DFT results

We ran DFT-r2SCAN on a Tc_Al center in sapphire (alumina) (q = -2) (remark: such values missed their lab check, which had only other elements) and found that its initial-state ΔBE(Al 2p) vs. defect-free crystal (single atom at r = 2.5 Å from defect center) is -0.97 eV, its Al 2p binding-energy shift from the defect-free crystal in the initial-state approximation (average of 3 atoms 2.7 Å from the defect center) is -0.92 eV and its Al 2p binding-energy shift from the defect-free crystal in the initial-state approximation (average of 2 atoms 3.3 Å from the defect center) is -0.93 eV.